Simulation summary

Mg2Au3Cu (Cmmm) was studied in r2SCAN meta-GGA (remark: doubtful), where its DOS near E_F (about ±0.4 eV) equals 0.255 states/eV per atom.

Within r2SCAN meta-GGA, the (10-11) surface of Ni4Zn (R-3m) (4.3 Å film) (remark: doubtful: the cells may differ in a second way, such as a distortion that only some of them made, so their differences needn't come from the stated change) is found to have a minimum interatomic distance of 2.312 Å.

Cd substituting for Sn (site 2 of 3) in Mg4Pd2Sn5 (P2/m) (1 in 15) was studied in SCAN+rVV10, where its DOS near E_F (about ±0.4 eV) equals 0.327 states/eV per atom.

Within HSE06 hybrid DFT, a (100)-oriented monoclinic LiAuS2 surface (#12) (thickness t = 10.1 Å) is found to have an average nearest-neighbor distance ⟨d_NN⟩ of 2.389 Å and a film thickness (nucleus to nucleus) of 8.446 Å.

orthorhombic Co2Si was studied in PBEsol+DMFT, where its max. long-lived d moment (PM state) equals 0.270 μ_B and its largest instantaneous d-shell magnetic moment equals 1.406 μ_B.

A neutral O interstitial in KMgH9C2O10 (P-1) (46-atom cell) was studied in HSE06 hybrid DFT, where its calculated energy of the lowest unoccupied state relative to the highest occupied state equals 3.828 eV, its net magnetic moment of the simulation cell (spin only) equals 2 μ_B and its maximum spin magnetic moment on a single atom equals 1.672 μ_B.

Within HSE06 hybrid DFT, a neutral Pd-site vacancy (V_Pd) (10-fold site) in hexagonal ScPdSn (#190) (periodic cell with 36 atoms) is found to have a DOS near E_F (about ±0.4 eV) of 0.307 states/eV per atom.

monoclinic Ti5CrN6 (#12) was studied in BLYP (remark: not the ground state; doubtful: it includes the strain energy of another functional's geometry), where its enthalpy of formation equals -1.65 eV/atom.

A neutral Mn-site vacancy (V_Mn) in cubic CrMn2Ga (#225) (periodic cell with 32 atoms) was studied in vdW-DF-cx (remark: doubtful), where its DOS near E_F (about ±0.4 eV) equals 0.901 states/eV per atom and its spin polarisation near the Fermi level equals -55.53 %.

Be6SeS5 (P31m) was studied in HSE06+D3, where its B_0 equals 37 GPa.

a (100)-oriented monoclinic CsRbBi2S4 surface (#5) (thickness t = 7.8 Å) was studied in DFT (PBEsol), where its calculated E_g equals 1.58 eV.

Within HSE06 hybrid DFT, the (100) surface of Ag8Al3 (C2/m) (8.8 Å film) is found to have a calculated E_g of 0.00 eV.

a (11-20)-oriented trigonal InGaTe surface (#156) (thickness t = 10.4 Å) was studied in HSE12, where its calculated E_g equals 0.00 eV.

Within HSE06 hybrid DFT, the (001) surface of Rh2Sn (Pnma) (12.0 Å film) is found to have a calculated E_g of 0.00 eV.

Within r2SCAN+D3(BJ), a Hg substitutional on Al (Hg_Al) in monoclinic AlSCl (#11) (sublattice concentration 1/8) is found to have a net magnetic moment of the simulation cell (spin only) of 1 μ_B and a maximum spin magnetic moment on a single atom of 0.499 μ_B.

A (001) film of Nb3WMo2 (about 14 Å thick ({110} on the underlying cubic axes)) was studied in MS0, where its work function Φ equals 4.57 eV.

Within PET-OMat-S (machine-learned potential), monoclinic Sn4CdHgSe2Te4 (#5) is found to have a cell volume per atom of 30.0 Å³ per atom.

Within HSE06 hybrid DFT, the (101) surface of Zr4CoPd (P4/mcc) (8.3 Å film) is found to have a DOS near E_F (about ±0.2 eV) of 0.709 states/eV per atom.

tetragonal Hf5Fe4Al (#123) was studied in r2SCAN meta-GGA (remark: doubtful), where its spin polarisation near the Fermi level equals 26.74 %.

Within HISS, a (100)-oriented orthorhombic KPbF2Br surface (#63) (thickness t = 5.9 Å) is found to have a calculated smallest direct gap of 5.397 eV.

Within rev-vdW-DF2, Ta substituting for Zr (site 2 of 2) in ZrSnS3Se (P3m1) (1 in 6) (remark: doubtful) is found to have a net magnetic moment of the simulation cell (spin only) of 0.195 μ_B and a maximum spin magnetic moment on a single atom of 0.053 μ_B.

Within optB88-vdW, the (110) surface of ZrTaIr2 (P4/mmm) (10.5 Å film) is found to have a work function Φ of 3.77 eV.

Within SevenNet-l3i5 (machine-learned potential), the (010) surface of Sc5BiTe4 (Immm) (11.7 Å film) is found to have a surface energy σ of 0.16 J m⁻².

rhombohedral Al4NP3 (#160) was studied in HISS, where its calculated E_g equals 1.68 eV.

a (10-10)-oriented hexagonal BeZn2STe2 surface (#186) (thickness t = 3.5 Å) was studied in r2SCAN meta-GGA, where its ionization potential equals 5.43 eV.

The (11-20) surface of ScIn2AlN4 (R3m) (4.7 Å film) was studied in vdW-DF3-opt2, where its work function Φ equals 4.64 eV.

Within DFT (PBEsol), the (11-20) surface of KBiSTe (R3m) (8.6 Å film) is found to have a surface energy σ of 0.33 J m⁻².

Within HSE06 hybrid DFT, a (010)-oriented orthorhombic CuPS surface (#62) (thickness t = 5.3 Å) is found to have a calculated E_g of 2.11 eV.

Within rVV10, a Lu substitutional on Hf (Lu_Hf) in trigonal HfZr3STe7 (#156) (sublattice concentration 1/4) is found to have a substitution energy E_sub of -0.69 eV.

A W substitutional on Ta (W_Ta) (site 1 of 3) in a sheet of Ta5S8 (sublattice concentration 1/10) was studied in vdW-DF-cx, where its work function Φ equals 5.91 eV.

Within MS0, the (010) surface of Pd3Au4 (Immm) (3.9 Å film) (remark: doubtful) is found to have a work function Φ of 5.24 eV.

a (11-20)-oriented rhombohedral AgF2H surface (#166) (thickness t = 9.2 Å) was studied in WC, where its electron affinity χ equals 4.05 eV.